DFT results

PBEsol+D3(BJ) gives Cu7Si [Fm-3m] (+1% strain along [110], no Poisson relaxation) an electronic DOS in a window of about ±0.2 eV centered on the Fermi energy of 0.275 states/eV per atom.
SevenNet-0 (machine-learned potential) gives ZnB2GeO6 [R-3] a lowest Γ-point phonon frequency excluding acoustic modes (imaginary reported as negative) of 147.9 cm⁻¹.
PET-OMat-S (machine-learned potential) gives ZrNi2Si2 [I4/mmm] (-2.25% isotropic strain within the (110) plane) a strain energy per atom of 12.16 meV/atom and a half-trace of the in-plane stress tensor (compression negative) of -6.348 GPa.
DFT-HSE06 gives SrHOI [P63mc] (at 1.5 GPa) a computed band gap of 4.78 eV.
DFT (LDA) gives MgScPtRh [F-43m] an E_form of -0.96 eV atom⁻¹.
DFT-PBEsol gives hexagonal diamond Si [P63/mmc] (+1.5% biaxial strain in the (0001) plane) a lowest Γ-point phonon frequency excluding acoustic modes (imaginary reported as negative) of 94.52 cm⁻¹, a mean phonon thermal conductivity κph at a temperature of 300 K of 96.85 W m⁻¹ K⁻¹, a 300 K lattice thermal conductivity (LTC) transverse to the c axis of 100.5 W m⁻¹ K⁻¹, a c-axis lattice thermal conductivity at 300 K of 89.62 W m⁻¹ K⁻¹ and an isotropic average of the lattice thermal conductivity tensor at 300 K in the absence of isotopic disorder of 101.4 W m⁻¹ K⁻¹. When unstrained Si (Fd-3m) is measured, the thermal conductivity is 150 W/(m K) (bulk) and the thermal conductivity is 145 W/(m K). When unstrained Si (diamond cubic, Fd-3m) is measured, the thermal conductivity is 150 W/(m K) (300 K).
Stillinger-Weber (force field) gives Cd2HgS2Te [Imm2] (+1.5% isotropic strain within the (010) plane) (remark: without LO-TO splitting) a highest-frequency Γ mode without LO–TO splitting of 356 cm⁻¹.
DFT-r2SCAN gives Sn3Se4Te2 [P-3m1] an electronic DOS in a window of about ±0.2 eV centered on the Fermi energy of 0.157 states/eV per atom.